When the (110) surface of HfTi$_2$C$_3$ [I4/mmm] (film thickness 13.3 Å) is calculated with DFT (LDA) (remark: doubtful: it includes the strain energy of another functional's geometry), the surface formation energy is 2.07 J/m². When the (100) surface of InAl$_4$As$_3$Sb$_2$ [C2] (film thickness 4.7 Å) is calculated with DFT-PBEsol, the electron affinity (EA) is 4.70 eV. We ran r2SCAN+D3(BJ) on the (001) surface of AgAs$_2$ [P2$_1$/c] (film thickness 11.6 Å) and found that its surface formation energy is 1.01 J/m². When MgPb4S5 [Cm] is calculated with DFT-PBEsol, the a-axis lattice constant is 7.048 Å, the unit-cell parameter b is 12.19 Å and the lattice parameter c is 16.97 Å. We ran DFT-HSE06 on the (001) surface of CaBi$_2$O$_4$ [C2/m] (film thickness 12.2 Å) and found that its E$_{vac}$ − E$_{VBM}$ is 6.27 eV. When NaTl$_2$CrCl$_6$ [P-3m1] is calculated with r2SCAN+rVV10 (remark: doubtful), the reciprocal of the direction-averaged inverse hole effective mass is 2.688 m0. When the (0001) surface of Ta$_5$W$_2$ [R-3m] (film thickness 6.5 Å) is calculated with BEEF-vdW (remark: doubtful: it includes the strain energy of another functional's geometry), the surface formation energy is 3.45 J/m². We ran MACE-MPA-0 (machine-learned potential) on the (11-20) surface of ZrCuGa [P-6m2] (film thickness 8.3 Å) (remark: doubtful: the cells may differ in a second way, such as a distortion that only some of them made, so their differences needn't come from the stated change) and found that its surface formation energy is 1.61 J/m². We ran HISS on Cu$_2$NiSnO$_4$ [P2/m] and found that its calculated largest energy gap near the Fermi level is 2.829 eV, its calculated energy separation between the highest filled and lowest empty states is 2.829 eV and its maximum local spin moment is 1.765 μ_B. When a (110) film of MnPtCuAl (thickness ~11 Å, Ga replacing the outermost Al atoms) is calculated with DFT-PBEsol, the density of electronic states g(E) within roughly 0.2 eV on either side of the Fermi level is 0.449 states/eV per atom, the electron spin polarization in an energy window around E$_F$ is -13.67 % and the maximum local spin moment is 3.920 μ_B. We ran DFT-HSE06 on a gold substitutional on palladium ($\mathrm{Au_{Pd}}$) in MgPd$_2$Ag [P4/mmm] (sublattice concentration 1/16) and found that its ΔE$_{sub}$ is 0.17 eV. We ran DFT-HSE06 on the (110) surface of La$_2$NSeF [C2/m] (film thickness 11.4 Å) and found that its average nearest-neighbor distance ⟨d$_{NN}$⟩ is 2.454 Å, its distance between the top and bottom atomic planes of the slab is 10.62 Å and its separation of the closest pair of atoms is 2.134 Å. When a tungsten substitutional on nickel ($\mathrm{W_{Ni}}$) in gamma-Ni$_2$SiO$_4$ (with 25% tungsten) is calculated with BEEF-vdW (remark: doubtful: the moment doesn't fit the electron count, so bands are partly filled on this k-mesh), the total spin magnetic moment of the cell is 6.43 μ_B and the maximum local spin moment is 1.485 μ_B. When a tin substitutional on lithium ($\mathrm{Sn_{Li}}$) (site 1 of 3) in Li$_7$TaO$_6$ [R3] (sublattice concentration 1/14) is calculated with DD-r2SCANH, the calculated energy separation between the highest filled and lowest empty states is 2.647 eV, the total spin magnetic moment of the cell is 1 μ_B and the maximum local spin moment is 0.212 μ_B. We ran DFT-HSE06 on a (110) film of TiRu$_2$Ge (thickness ~8 Å, Pb replacing the outermost Ge atoms) and found that its calculated band-gap energy is 0.00 eV. We ran DFT-PBEsol on a neutral missing nitrogen atom ($\mathrm{v_{N}}$) (site 2 of 2) in Sc$_4$InN$_3$ [P6$_3$/mmc] (48-atom supercell, referenced to the pure elements) and found that its formation enthalpy is 4.60 eV. We ran vdW-DF-cx on a platinum substitutional on vanadium ($\mathrm{Pt_{V}}$) in tetragonal scheelite BiVO$_4$ [I4$_1$/a] (sublattice concentration 1/4) (remark: doubtful: it includes the strain energy of another functional's geometry) and found that its ΔE$_{sub}$ is 10.06 eV. When Ta$_3$Ru [Fm-3m] is calculated with DFT-PBEsol, the formation energy from the elements is -0.21 eV per atom. When Ta$_3$W$_2$Al$_6$ [Cmmm] is calculated with PET-OMAD-S (machine-learned potential), the average volume per atom is 15.7 Å³ per atom. We ran DFT-HSE06 on the (110) surface of Zr$_2$AuZn [P4/mmm] (film thickness 8.7 Å) and found that its calculated band-gap energy is 0.00 eV. When the (010) surface of Zr$_4$BTe$_4$ [C2/m] (film thickness 5.6 Å) is calculated with DFT-HSE06, the density of electronic states g(E) within roughly 0.2 eV on either side of the Fermi level is 0.272 states/eV per atom. We ran DFT-r2SCAN on Cu2ZnGeS2Se2(010) surface [Pmn2_1] (thickness t = 13.2 Å) and found that its E$_{vac}$ − E$_{VBM}$ is 5.02 eV. When a neutral missing molybdenum atom ($\mathrm{v_{Mo}}$) in W$_3$Mo [C2/m] (32-site supercell, μ_Mo at the Mo-rich limit) is calculated with r2SCAN+D3(BJ)-ATM, the formation enthalpy is 3.51 eV. When a sheet of AuAsTe [Pca2$_1$] (2-layer stack) is calculated with r2SCAN+D3(BJ), the E$_{vac}$ − E$_{VBM}$ is 4.82 eV.